Compound	Symmetry	System	Theory	Theoretical lowest direct bandgap [eV]	expt.
GaGe3C3N	Pm	-	BEEF-vdW	2.344	-
10H-SiC	P3m1	-0.5% biaxial strain in the (10-10) plane	LAK	3.995	unstrained SiC (3C, F-43m): smallest direct gap = 6.0 eV (298 K)
W2SeS2Te	Cm	-0.5% uniaxial strain along [001]	HSE06	1.065	-
potassium hafnium iodide (K2HfI6)	R-3	-	DD-r2SCANH	4.169	-
CdInGaSe2Te2	C2	-2.4% uniaxial strain along [001]	HSE06	1.738	-
Ga3PAs2	P6_3mc	-	HSEsol	1.520	-
calcium cadmium oxide (Ca2CdO3)	P-3m1	-	HSE06	4.132	-
MgZnSSe	Pmm2	at 2 GPa	r2SCAN	2.763	-